transition-state theory on rev-vdW-DF2//r2SCAN+rVV10 gives Si2H6 adsorbed on a-Si3N4 with an areal density of 4.3 per nm² for NH2 and 4.3 per nm² for NH (1.16 nm² cell, gas at 10 Pa) (remark: not checked against measurements; one patch of a glass that a learned potential made; the slab has a lower form) a lg θ_eq for molecular adsorption at 250 °C, with no reactions considered of -8.1.
r²SCAN gives the intrinsic stacking fault on (111) in GaSb [F-43m] (with 10×10²⁰ free electrons per cm³) an expansion normal to the fault plane of 0.004 Å.